Computed values

KBeF3 in Pm-3m by r2SCAN meta-GGA -> ρ 3.50 g/cm³, signed distance to the hull of all other phases (positive above) 278 meV per atom, crystal binding energy relative to isolated atoms 4.56 eV atom⁻¹
CaMnO4 in I41/a by r2SCAN meta-GGA -> ρ 3.61 g/cm³, signed distance to the hull of all other phases (positive above) 59 meV per atom, crystal binding energy relative to isolated atoms 4.91 eV atom⁻¹, D(E_F) 0.40 per eV per atom
LaRhO3 in Pnma by r2SCAN meta-GGA -> ρ 7.68 g/cm³, signed distance to the hull of all other phases (positive above) -70 meV per atom, crystal binding energy relative to isolated atoms 5.97 eV atom⁻¹ [experimental value: density = 7.866 g/cm³ (perovskite, from unit-cell volume)]
cesium lithium chloride (CsLi4Cl5) in P2/m, monoclinic by DFT (PBE) -> ρ 2.58 g/cm³, signed distance to the hull of all other phases (positive above) 89 meV per atom, crystal binding energy relative to isolated atoms 3.25 eV atom⁻¹
strontium nickel rhenium oxide (Sr2NiReO6) in I4/m, tetragonal by r²SCAN+U -> ρ 7.03 g/cm³, signed distance to the hull of all other phases (positive above) 8 meV per atom, D(E_F) 0.39 per eV per atom
SrIr2 in Fd-3m by r2SCAN meta-GGA -> ρ 13.73 g/cm³, crystal binding energy relative to isolated atoms 5.67 eV atom⁻¹, D(E_F) 0.63 per eV per atom
L21 ScNi2Al by r2SCAN meta-GGA -> ρ 5.80 g/cm³, crystal binding energy relative to isolated atoms 4.85 eV atom⁻¹, D(E_F) 0.541 per eV per atom
CsSnAsSe3 in R3m, rhombohedral by r²SCAN+rVV10 -> ρ 4.68 g/cm³, signed distance to the hull of all other phases (positive above) 115 meV per atom, crystal binding energy relative to isolated atoms 3.15 eV atom⁻¹
BaCaIrH5 in P4/nmm by r2SCAN meta-GGA -> ρ 5.53 g/cm³, signed distance to the hull of all other phases (positive above) 29 meV per atom, crystal binding energy relative to isolated atoms 3.53 eV atom⁻¹
calcium europium nitride (Ca2EuN2) in P-3m1, trigonal by r2SCAN meta-GGA -> ρ 4.82 g/cm³, signed distance to the hull of all other phases (positive above) 144 meV per atom, crystal binding energy relative to isolated atoms 4.02 eV atom⁻¹, D(E_F) 0.17 per eV per atom
NbSn13 in P2/m by r2SCAN meta-GGA -> ρ 6.87 g/cm³, signed distance to the hull of all other phases (positive above) 131 meV per atom, crystal binding energy relative to isolated atoms 3.38 eV atom⁻¹, D(E_F) 0.41 per eV per atom
NaNiMnO4 in P21/m by r²SCAN+rVV10 -> ρ 4.33 g/cm³, signed distance to the hull of all other phases (positive above) -8 meV per atom, crystal binding energy relative to isolated atoms 4.75 eV atom⁻¹
NbAl4 intermetallic in I4/m, tetragonal by r2SCAN meta-GGA -> ρ 4.16 g/cm³, signed distance to the hull of all other phases (positive above) 127 meV per atom, crystal binding energy relative to isolated atoms 4.42 eV atom⁻¹, D(E_F) 0.55 per eV per atom
TiGe2O6 in P42/mnm by r2SCAN meta-GGA -> ρ 5.50 g/cm³, signed distance to the hull of all other phases (positive above) 34 meV per atom, crystal binding energy relative to isolated atoms 5.56 eV atom⁻¹
potassium rhodium sulfide (KRh2S2) in I4/mmm, tetragonal by DFT (PBE) -> ρ 5.06 g/cm³, signed distance to the hull of all other phases (positive above) 103 meV per atom, crystal binding energy relative to isolated atoms 4.19 eV atom⁻¹, D(E_F) 0.92 per eV per atom
CoPa2O6 in C2/c by r²SCAN+U -> ρ 9.10 g/cm³, signed distance to the hull of all other phases (positive above) 6 meV per atom
Nb5Si3B in P6_3/mcm, hexagonal by DFT (PBE) -> ρ 6.93 g/cm³, signed distance to the hull of all other phases (positive above) -19 meV per atom, crystal binding energy relative to isolated atoms 6.81 eV atom⁻¹, D(E_F) 0.50 per eV per atom
Hf2CoGa8 intermetallic in P4/mmm, tetragonal by r2SCAN meta-GGA -> ρ 9.15 g/cm³, crystal binding energy relative to isolated atoms 4.01 eV atom⁻¹, D(E_F) 0.36 per eV per atom
UAsN in P4/nmm, tetragonal by r2SCAN meta-GGA -> ρ 10.88 g/cm³, crystal binding energy relative to isolated atoms 5.56 eV atom⁻¹
orthorhombic La327 in Cmcm, orthorhombic by r2SCAN meta-GGA -> ρ 7.12 g/cm³
Lu3Pt4 in R-3 by DFT (PBE) -> ρ 15.66 g/cm³, signed distance to the hull of all other phases (positive above) -15 meV per atom, crystal binding energy relative to isolated atoms 6.16 eV atom⁻¹, D(E_F) 0.36 per eV per atom
LaPd2Al3 intermetallic in C2/m, monoclinic by r2SCAN meta-GGA -> ρ 6.28 g/cm³, signed distance to the hull of all other phases (positive above) 46 meV per atom, crystal binding energy relative to isolated atoms 4.65 eV atom⁻¹, D(E_F) 0.45 per eV per atom
Lu2OsIr intermetallic in Fm-3m, cubic, without spin polarization by DFT (PBE) -> ρ 16.19 g/cm³, crystal binding energy relative to isolated atoms 6.55 eV atom⁻¹, D(E_F) 0.48 per eV per atom
scandium iridium telluride (ScIrTe) in F-43m, cubic by DFT (PBE) -> ρ 9.50 g/cm³, signed distance to the hull of all other phases (positive above) 65 meV per atom, crystal binding energy relative to isolated atoms 5.51 eV atom⁻¹, D(E_F) 0.02 per eV per atom
LiBeCr4O8 in F-43m by r²SCAN+U -> ρ 4.48 g/cm³, signed distance to the hull of all other phases (positive above) 64 meV per atom, D(E_F) 0.14 per eV per atom
quadruple perovskite CaCu3Mn4O12 by r2SCAN meta-GGA -> ρ 5.76 g/cm³, signed distance to the hull of all other phases (positive above) -10 meV per atom, crystal binding energy relative to isolated atoms 4.85 eV atom⁻¹
lithium barium chloride (Li2BaCl4) in I-42m, tetragonal by r²SCAN+rVV10 -> ρ 2.85 g/cm³, signed distance to the hull of all other phases (positive above) 167 meV per atom, crystal binding energy relative to isolated atoms 3.88 eV atom⁻¹
Zr2IBr3 in Pm, monoclinic by r²SCAN+rVV10 -> ρ 5.73 g/cm³, signed distance to the hull of all other phases (positive above) 20 meV per atom, crystal binding energy relative to isolated atoms 4.35 eV atom⁻¹
Li5Ni8Al5O18 in Cm by r²SCAN+U -> ρ 4.95 g/cm³, signed distance to the hull of all other phases (positive above) 44 meV per atom
manganese tungsten oxide (Mn2WO6) in P4_2/mnm, tetragonal by r²SCAN+rVV10 -> ρ 6.83 g/cm³, signed distance to the hull of all other phases (positive above) 24 meV per atom, crystal binding energy relative to isolated atoms 5.83 eV atom⁻¹
Na2Zn(CO3)2 in R-3 by r2SCAN meta-GGA -> ρ 3.37 g/cm³, crystal binding energy relative to isolated atoms 5.00 eV atom⁻¹
calcium gallium arsenide (CaGa4As4) in P-3m1, trigonal by DFT (PBE) -> ρ 4.80 g/cm³, signed distance to the hull of all other phases (positive above) 25 meV per atom, crystal binding energy relative to isolated atoms 3.19 eV atom⁻¹, D(E_F) 0.004 per eV per atom